Simulation summary

Formula, Symmetry, System, observed, Theory, Remark, Result
Au4Er, I4/m, -, -, r2SCAN-L, -, density of states within about 0.2 eV of the Fermi level 1.331 states/eV per atom; spin polarisation near the Fermi level -78.00 %; largest spin moment on one atom 2.703 μB
AlAs2Ga, P3m1, "Sn substituting for Al (SnAl) (site 3 of 3), 1 in 9", -, LDA, doubtful, net spin moment of the cell 0.000 μB; largest spin moment on one atom 0.000 μB
AlInO2, I4mm, -, -, r²SCAN, -, bulk modulus 116 GPa
HfZrSSe3, Cm, "sheet, 2 layers", -, LDA, -, electron affinity 5.50 eV
CuGe2P3, Cc, "neutral Ge-on-P antisite defect (GeP) (site 2 of 3), 36-atom cell", undoped CuGe2P3 (phase not stated): band gap 0.9 eV (298 K), MS1, -, theoretical widest gap near the Fermi level 0.348 eV; theoretical gap between filled and empty levels 0.000 eV
CdNa2Se4Si, I-42m, -, -, HISS, -, theoretical band gap 3.23 eV
Co4IrTa, F-43m, -, -, GGA-PBEsol, -, density of states within about 0.4 eV of the Fermi level 1.361 states/eV per atom; spin polarisation near the Fermi level -47.14 %; largest spin moment on one atom 1.306 μB
CSi3Sn2, Cm, "neutral Si vacancy (VSi) (site 3 of 3), 36-atom cell, from the pure elements", -, MS-B86bl, doubtful: it includes the strain energy of another functional's geometry, defect formation energy 2.93 eV